Computed values

Formula  Space group  System  Functional  Remark  Result
Sb2SSeTe  P21/m  +3% biaxial strain in the (010) plane  MACE-MPA-0+D3(BJ) (machine-learned potential)  -  energy relative to the unstrained cell 8.024 meV/atom; mean in-plane stress, positive in tension 1.382 GPa
thortveitite (Sc2Si2O7)  C2/m  -2.4% biaxial strain in the (001) plane  MS1  -  energy relative to the unstrained cell 11.11 meV/atom; mean in-plane stress, positive in tension -6.097 GPa
PbHfO3  R3m  -2.25% biaxial strain in the (0001) plane  DFT (r2SCAN)  -  energy relative to the unstrained cell 14.46 meV/atom; mean in-plane stress, positive in tension -7.135 GPa
BaMgSe4Zr  #125  biaxial ε_∥ = +1.6%, (001) plane  DFT (r2SCAN)  -  energy relative to the unstrained cell 2.602 meV/atom; mean in-plane stress, positive in tension 0.778 GPa
B5N3PAs  Imm2  +1.5% biaxial strain in the (100) plane  PET-OMAD-S (machine-learned potential)  -  energy relative to the unstrained cell 5.981 meV/atom; mean in-plane stress, positive in tension 7.657 GPa
orthorhombic Br3CsPb  #62  under uniaxial strain of -0.8% in the [010] direction  DFT-PBEsol  -  energy relative to the unstrained cell 0.139 meV/atom; uniaxial stress, positive in tension -0.152 GPa
MgPbSe6Sn4  #10  +3.6% [001]/[010] shear strain  HISS  -  energy relative to the unstrained cell 4.722 meV/atom; shear stress 1.537 GPa
ordered Mg0.6Zn0.4Te  #119  under uniaxial strain of +2.25% in the [001] direction, other dimensions fixed  DFT (r2SCAN)  -  energy relative to the unstrained cell 2.878 meV/atom; uniaxial stress, positive in tension 1.282 GPa
CGe4Si5  #119  +2.4% [110]/[001] shear strain  PET-OMAD-S (machine-learned potential)  -  energy relative to the unstrained cell 2.042 meV/atom; shear stress 1.499 GPa
LaLuY2O6  Pm  -0.5% uniaxial strain along [100]  PET-OMAD-S (machine-learned potential)  doubtful: it relaxed to a cell whose proportions differ from the given one's by over 8%  energy relative to the unstrained cell 0.124 meV/atom; uniaxial stress, positive in tension -0.457 GPa
Ba3NiO4  #167  under uniaxial strain of +2.4% in the [11-20] direction, other dimensions fixed  DFT-PBEsol  doubtful: two programs disagree under PBEsol  energy relative to the unstrained cell 4.408 meV/atom
Ge3SSe2Y6  #12  biaxial ε_∥ = +1.5%, (001) plane  SevenNet-l3i5 (machine-learned potential)  -  energy relative to the unstrained cell 2.851 meV/atom; mean in-plane stress, positive in tension 1.218 GPa
Al6As5Sb  #156  biaxial ε_∥ = +3%, (0001) plane  DFT-PBEsol  -  energy relative to the unstrained cell 18.57 meV/atom; mean in-plane stress, positive in tension 4.003 GPa
BrCl  Cmcm  -1% biaxial strain in the (100) plane  r2SCAN+D3(BJ)  doubtful: it relaxed to a cell whose proportions differ from the given one's by over 8%  energy relative to the unstrained cell 0.648 meV/atom; mean in-plane stress, positive in tension -0.365 GPa
tungstenite (S2W)  #194  under uniaxial strain of +1.5% in the [11-20] direction  PET-OMat-S+D3(BJ) (machine-learned potential)  -  energy relative to the unstrained cell 2.655 meV/atom; uniaxial stress, positive in tension 3.147 GPa
Mg4ScSr  #216  under uniaxial strain of +1.6% in the [110] direction  PET-OMat-S (machine-learned potential)  -  energy relative to the unstrained cell 0.834 meV/atom; uniaxial stress, positive in tension 0.603 GPa
MnO3Sr2  #71  under uniaxial strain of +0.5% in the [010] direction  rigid-ion Morse (force field)  doubtful: it relaxed to a cell whose proportions differ from the given one's by over 8%  energy relative to the unstrained cell 0.174 meV/atom; uniaxial stress, positive in tension 0.698 GPa
zinc-blende MgSe  #216  +2.4% biaxial strain in (111), no Poisson relaxation  DFT (r2SCAN)  -  energy relative to the unstrained cell 10.53 meV/atom; mean in-plane stress, positive in tension 2.549 GPa
La3Sb4Sc4Y  #107  +1.8% [001]/[100] shear strain  PET-MAD-S 1.6 (machine-learned potential)  -  energy relative to the unstrained cell 0.776 meV/atom; shear stress 0.492 GPa
Al2GaN4Y  #25  under uniaxial strain of +3.6% in the [010] direction  optPBE-vdW  -  energy relative to the unstrained cell 6.184 meV/atom; uniaxial stress, positive in tension 4.128 GPa
CdGaSbSe  #160  biaxial ε_∥ = -3%, (0001) plane  DFT (r2SCAN)  -  energy relative to the unstrained cell 18.89 meV/atom; mean in-plane stress, positive in tension -3.496 GPa
CuI2Rb3  #71  biaxial ε_∥ = +1%, (001) plane  SG4  -  energy relative to the unstrained cell 0.412 meV/atom; mean in-plane stress, positive in tension 0.148 GPa
TeAsCl  P63mc  -1.2% uniaxial strain along [1-100]  PET-MAD-S 1.6+D3(BJ) (machine-learned potential)  -  energy relative to the unstrained cell 0.694 meV/atom; uniaxial stress, positive in tension -0.679 GPa
B3N2P  #44  biaxial ε_∥ = +2.4%, (100) plane  BLYP  -  energy relative to the unstrained cell 18.31 meV/atom; mean in-plane stress, positive in tension 14.37 GPa